Calculated properties

compound, method, remark, result
"Cu(110) with a Pt6Si5(001) overlayer, coincidence cell 4", r²SCAN+rVV10, -, work per unit area to separate the interface into two free surfaces 3.00 J m-2; shortest distance across the interface 2.29 Å; contact potential difference 0.574 eV
CaHI(001) with a NbGe2(10-10) overlayer, r²SCAN+rVV10, this method failed a lab check: work of separation, work per unit area to separate the interface into two free surfaces 0.516 J m-2
LiPb(01-12) with a Mo3Al2C(110) overlayer, r²SCAN+rVV10, -, work per unit area to separate the interface into two free surfaces 1.95 J m-2; shortest distance across the interface 2.62 Å; contact potential difference 0.380 eV
hexagonal GaN(10-10) with a ZrNi3(10-10) overlayer, r²SCAN+rVV10, this method failed a lab check: work of separation, work per unit area to separate the interface into two free surfaces 3.13 J m-2